Calculations on NaP5 (Pnma) with r²SCAN yield a ΔE_f of -0.25 eV atom⁻¹. With r²SCAN+U, we obtain for NiTi2(PO4)3 (R-3c) a ΔE_f of -2.63 eV atom⁻¹. With optB86b-vdW, we obtain for HfTa2Te6 (C2/m) a ΔE_f of -0.47 eV atom⁻¹. With r²SCAN, we obtain for YHf2N3 (P-3m1) a ΔE_f of -1.96 eV atom⁻¹. Calculations on HfZr2N4 (Cmcm) with HSE yield a ΔE_f of -1.65 eV atom⁻¹. With r²SCAN, we obtain for CaCu2O4 (I4_1/a) a ΔE_f of -1.50 eV atom⁻¹. With r²SCAN+rVV10, we obtain for Ni8P3 (R-3c) a ΔE_f of -0.47 eV atom⁻¹. Calculations on Y2Mo3O12 (Pba2) with HSE yield a ΔE_f of -2.57 eV atom⁻¹. Calculations on hexagonal Pd2Ge (P-62m) with GGA-PBEsol yield a ΔE_f of -0.58 eV atom⁻¹. Calculations on Zr2Mo2C3 (R-3m) with r²SCAN yield a ΔE_f of -0.56 eV atom⁻¹. Calculations on LiScO2 (R-3m) with r²SCAN yield a ΔE_f of -3.21 eV atom⁻¹. Calculations on Gd5Bi3 (P6_3/mcm) with r²SCAN yield a ΔE_f of -0.88 eV atom⁻¹. Calculations on thiospinel Ni2CoS4 (Fd-3m) with r²SCAN yield a ΔE_f of -0.49 eV atom⁻¹. Calculations on InSnTe2 (R-3m) with r²SCAN+rVV10 yield a ΔE_f of -0.32 eV atom⁻¹. With r²SCAN, we obtain for Cd4MnTe5 (I-4) a ΔE_f of -0.57 eV atom⁻¹. With r²SCAN, we obtain for LaIrCu (Imma) a ΔE_f of -0.50 eV atom⁻¹. With r²SCAN, we obtain for Nb3NiSi3 (C2/m) a ΔE_f of -0.69 eV atom⁻¹. With r²SCAN+rVV10, we obtain for Hg5Ga2S8 (I-4m2) a ΔE_f of -0.41 eV atom⁻¹. Calculations on ordered Hg0.5Cd0.5S (P3m1) with r²SCAN+rVV10 yield a ΔE_f of -0.49 eV atom⁻¹. With r²SCAN, we obtain for hexagonal Mn3Ge (P6_3/mmc) a ΔE_f of -0.12 eV atom⁻¹. With r²SCAN+rVV10, we obtain for PtTh3Te2 (C2/m) a ΔE_f of -1.30 eV atom⁻¹. With r²SCAN+rVV10, we obtain for In5Te3 (Cmcm) a ΔE_f of -0.21 eV atom⁻¹. With r²SCAN+rVV10, we obtain for CsTlSiSe3 (C2/m) a ΔE_f of -0.88 eV atom⁻¹. Calculations on Pr4Ni3C5 (C2/m) with r²SCAN yield a ΔE_f of -0.31 eV atom⁻¹.